Ba2GeO4 (barium orthogermanate) [I4/mmm], under uniaxial strain of +2% in the [001] direction, other dimensions fixed by MACE-MPA-0 (machine-learned potential) (remark: without LO-TO splitting) → top optical phonon 485 cm⁻¹
Ga2C [P6_3/mmc] by HISS (remark: without LO-TO splitting) → top optical phonon 605 cm⁻¹
Hf6N2O [P-31m] by HISS (remark: without LO-TO splitting) → top optical phonon 534 cm⁻¹
MoCl6 [P-31m], at 0.5 GPa by rVV10 (remark: without LO-TO splitting) → top optical phonon 368 cm⁻¹
SrCa2Zn [P4/mmm] by PET-OMat-S (machine-learned potential) (remark: without LO-TO splitting) → top optical phonon 158 cm⁻¹
SrAlGaB2O7 [R3], +3% (0001) biaxial strain, out-of-plane dimension fixed by PBEsol (remark: without LO-TO splitting) → top optical phonon 1215 cm⁻¹
AlB2-type ZrB2 [P6/mmm], +1% biaxial strain in the (10-10) plane by HSE06 (remark: without LO-TO splitting) → top optical phonon 806 cm⁻¹
Sr4N2HI [R-3m] by PBE0+SOC (remark: without LO-TO splitting) → top optical phonon 752 cm⁻¹